SevenNet-l3i5 (machine-learned potential) predicts that tetragonal AgSbTeSe (I-4m2) has a formation energy of -0.06 eV atom⁻¹.
GGA-PBE gives monoclinic FeNi2LiAl2 (Pm) a formation energy of -0.34 eV atom⁻¹.
PET-OMat-S (machine-learned potential) gives trigonal Ir3Co8Ni3 (P3m1) a formation energy of 0.05 eV atom⁻¹.
GGA-PBE gives orthorhombic Al3InP2As2 (Fmm2) a formation energy of -0.47 eV atom⁻¹.
GGA-PBEsol predicts that tetragonal In4AsP2N (P-42m) has a formation energy of -0.05 eV atom⁻¹.
PET-OMat-S (machine-learned potential) predicts that InGaAl2S6 (Pm) has a formation energy of -0.80 eV atom⁻¹.
SevenNet-0+D3(BJ) (machine-learned potential) predicts that MgZnCd4O6 (C2) has a formation energy of -1.38 eV atom⁻¹.
GGA-PBE gives In4PN3 (P-43m) a formation energy of 0.14 eV atom⁻¹.
GGA-PBEsol gives monoclinic ZnIn2TeSe3 (Cm) a formation energy of -0.49 eV atom⁻¹.
LDA gives tetragonal Cd4S2TeSe (I-42m) a formation energy of -0.53 eV atom⁻¹.
MACE-MPA-0 (machine-learned potential) gives monoclinic Zr2SSe2Te (Pm) (remark: doubtful: it includes the strain energy of another functional's geometry) a formation energy of -1.24 eV atom⁻¹.
PBE+D3(BJ) gives orthorhombic ScNbSe2Te2 (Pmn21) a formation energy of -0.85 eV atom⁻¹.